crystal	space group	case	functional	remark	result
HfVO₄	C2/m	(001) plane strained biaxially by +2.4%, remaining dimensions unchanged	DFT (PBEsol)	-	net magnetization 0.17 Bohr magnetons per atom
CuTeBiSe	R3m	-	r2SCAN meta-GGA	-	reciprocal of the direction-averaged inverse hole effective mass 0.325 m_e
CS₂	P4₂/mnm	(001) plane strained biaxially by +2.25%, remaining dimensions unchanged	HSE06+D3	-	electron band mass 1.55 m_e
Ti₂WAl₂	P4/mbm	-	DFT (PBEsol)	-	formation energy from the elements -0.15 eV atom⁻¹
Au3TaSe4	P-43m	-	r2SCAN meta-GGA	-	unit-cell parameter a 6.079 angstrom; calculated density 8.039 g/cc; mean nearest-neighbour distance 2.534 angstrom
Al₂GeTe	I4̄2d	external pressure of 4 GPa	AM05	-	calculated minimum vertical band gap 0.904 eV
RbLiPtF6	P312	-	r2SCANh	-	cell volume per atom 16.4 Å^3/atom
C20H14N2	P-1	at 2 GPa	DFT-LDA	-	electron band mass 2.71 m_e
LiBaCa3B3N6	R-3m	-	PET-MAD-S 1.6 (machine-learned potential)	-	bulk modulus 84 GPa
C5H5NO3S	P21/c	at 2 GPa	rVV10	without LO-TO splitting	highest phonon wavenumber at q = 0 (without LO–TO splitting) 3199 cm-1
Mn₃Cu	Pmmn	using the Ni₃Cu cell parameters	DFT (PBEsol)	doubtful	density of states within about 0.4 eV of the Fermi energy 1.128 states/eV per atom; spin polarization around the Fermi energy 6.39 %; largest local spin magnetic moment μ_spin 1.116 μ_B
NaMnO₂	P2/c	+0.75% [001] uniaxial strain	HSE06 hybrid DFT	-	net magnetization 0.00 Bohr magnetons per atom
TiVS2Se2	P-3m1	-	DFT-LDA	doubtful	formation energy from the elements -1.11 eV atom⁻¹
In₂Ga₂ZnCuO₈	Pm	-1% [010] uniaxial strain	DFT (PBEsol)	-	calculated VBM–CBM gap 0.00 eV
CdGa4Sb4Se	R3m	-	PET-MAD-S 1.6 (machine-learned potential)	-	cell volume per atom 28.9 Å^3/atom
NiAuIn₃	P2/m	-	DFT (PBEsol)	-	density of states within about 0.2 eV of the Fermi energy 0.319 states/eV per atom